DFT results

Formula & Space group & System & Theory & Remark & γ_surf [J m-2] \\
\hline
Na2ZnPH & P21/m, no. 11 & (100) facet, slab thickness = 17.9 Å & hybrid DFT (HSE06) & - & 0.28 \\
ScHfZn2 & Fm-3m, no. 225 & (110) facet, slab thickness = 9.3 Å & r2SCAN+SOC & doubtful: it includes the strain energy of another functional's geometry & 1.64 \\